First-principles data

With DFT (LDA), we obtain for orthorhombic HfZr2SiO8 (Amm2) (remark: doubtful) a hole conductivity effective mass (directional harmonic mean) of 2.323 m0. Calculations on monoclinic AgAlAs2P2 (C2) (under 0.5 GPa pressure) with DFT (PBEsol) (remark: without LO-TO splitting) yield a highest optical phonon frequency at Γ of 398 1/cm. With DFT (LDA), we obtain for hexagonal CoAl (P6_3/mmc) (lattice fixed to that of CoCu) (remark: doubtful) a magnetic moment of 0.00 Bohr magnetons per atom. Calculations on cubic Si3C5 (P-43m) with DFT (PBE) yield a lowest optical-branch frequency at the BZ center (negative for an imaginary mode) of 378.2 1/cm. Calculations on orthorhombic Sr4Co6MoO16 (Fmm2) with PBE+U yield a maximum atom-resolved spin moment of 2.950 Bohr magnetons. Calculations on trigonal Na2F (P-3m1) with DFT (PBE) yield a lowest optical-branch frequency at the BZ center (negative for an imaginary mode) of 104.8 1/cm. Calculations on orthorhombic LiLaCr2O6 (Pmc2_1) with DFT (r2SCAN) yield a magnetic moment of 0.40 Bohr magnetons per atom. Calculations on tetragonal KSbF6 (P4_2/mcm) (under 10 GPa pressure) with WC yield a computed bandgap energy of 4.65 eV. Calculations on K2BaSi4 (Ima2) (+1.5% biaxial strain in the (001) plane) with DFT (PBE) yield a V/N of 31.4 Å3/atom. Calculations on Pb3Bi2 (P-3m1) with DFT (r2SCAN) (remark: doubtful) yield an electronic DOS in a window of about ±0.2 eV centered on the Fermi energy of 0.355 states/eV per atom. Calculations on cubic TiGe (Fm-3m) with DFT (LDA) (remark: without LO-TO splitting) yield a highest optical phonon frequency at Γ of 310 1/cm. With DFT (PBE), we obtain for MoSn3S8 (R-3m) a V/N of 24.0 Å3/atom. With HSE06@PBE, we obtain for In4TeSe2S (P3m1) (-2.4% uniaxial strain along [1-100]) a computed bandgap energy of 0.67 eV. Calculations on orthorhombic Tl2Ba2CuO6 (Cmce) (-0.8% (001) biaxial strain) with DFT (PBE) yield an electronic DOS in a window of about ±0.4 eV centered on the Fermi energy of 0.136 states/eV per atom and a strain energy Es of 1.102 meV/atom. Calculations on tetragonal SrAl2HfO6 (P4/mmm) with SevenNet-l3i5 (machine-learned potential) yield a modulus of rigidity (Hill average) of 115.2 GPa, an E_Hill of 286.9 GPa, a C11 of 311.6 GPa, a C12 of 146.5 GPa, a C13 of 106.2 GPa and a C33 of 352.0 GPa. With DFT (PBEsol), we obtain for orthorhombic ZrSi2O6 (C222) a V/N of 17.1 Å3/atom.